PtSiS in #29 was studied in DFT (r2SCAN), where its b-axis hole effective mass equals 0.38 mₑ, its m*_h,a equals 0.42 mₑ and its hole mass parallel to the c-axis equals 0.72 mₑ.
Ta5Ga2As in Fmmm was studied in DFT (r2SCAN), where its modulus of rigidity (G) equals 94.8 GPa, its elastic modulus equals 246 GPa, its negative ratio of transverse to axial strain equals 0.30, its density equals 14.1 g/cm^3, its bulk modulus of elasticity equals 200 GPa and its A_U equals 0.48.
Ta3Fe5B2 in P4/mbm was studied in DFT (r2SCAN), where its worst-axis resistivity scaling figure of merit ρ_0 × λ equals 68.6 ×10⁻¹⁶ Ω m² and its spin polarisation of the current equals 18 %.
Within DFT (r2SCAN), Y2Au3Si in #69 is found to have an optical absorption per unit volume of a small spherical particle in water between 400 and 700 nm of 27 μm²/μm³ and an optical absorption per unit volume of a small spherical particle in water between 700 and 1350 nm of 5.8 μm²/μm³.
Within DFT (r2SCAN), YPtCu in #63 is found to have an average Bader volume of Y of 14.8 Å^3, an average Bader volume of Pt of 25.6 Å^3 and an average Bader volume of Cu of 15.4 Å^3.
Within DFT (r2SCAN), TmMoO4Br in #2 (remark: 4f levels left out) is found to have a rate of change of the band gap with pressure of -18.2 meV/GPa, a calculated hydrostatic deformation potential of the gap (dE_g/dlnV) of 1.09 eV, a calculated direct-gap volume deformation potential a_V of 1.13 eV and a bulk modulus of elasticity of 60.0 GPa.
Within r²SCAN+U+rVV10 shifted to the HSE06 gap, TlHgMn2Cl8 in #2 is found to have a n at 589 nm along the indicatrix axis 23° from the crystallographic c axis of 1.91, a refractive index n at 43° from [100] (λ = 589 nm) of 1.95 and a refractive index n at 48° from [100] (λ = 589 nm) of 2.04.
C12H11N3 in #4 was studied in r²SCAN+rVV10, where its elastic constant C11 equals 15.1 GPa, its elastic constant C12 equals 12.4 GPa, its elastic constant C13 equals 10.2 GPa, its elastic constant C22 equals 21.3 GPa, its elastic constant C23 equals 11.4 GPa and its elastic constant C33 equals 19.3 GPa.
Nb2Co2Ir in #127 was studied in DFT (r2SCAN), where its principal component of the electric field gradient at the niobium site equals 1.90 ×10²¹ V/m², its asymmetry parameter of the electric field gradient at Nb equals 0.91, its magnitude of e²qQ/h at the Nb site equals 14.7 MHz, its Nb NQR frequency ν_NQR (highest line) equals 2.28 MHz, its principal component of the electric field gradient at the cobalt site equals 3.19 ×10²¹ V/m² and its asymmetry parameter of the electric field gradient at Co equals 0.11.
ordered Cs1.5K0.5AuBi in #6 was studied in r²SCAN+rVV10, where its electron band mass equals 0.33 mₑ.
Y4PdSeS2 in P2/m was studied in DFT (r2SCAN), where its principal component of the electric field gradient at the selenium site equals 3.15 ×10²¹ V/m² and its asymmetry parameter of the electric field gradient at Se equals 0.45.
Within DFT (r2SCAN), CaMg2Pt in #63 is found to have an E_form of -0.68 eV atom⁻¹.